DFT results

We ran rVV10 on a neutral antimony vacancy (V_Sb) in InAg₆Sb (P4/mmm) (simulation box of 32 atoms) and found that its near-Fermi-level density of states (DOS, window half-width ≈ 0.4 eV) is 0.284 states/eV per atom.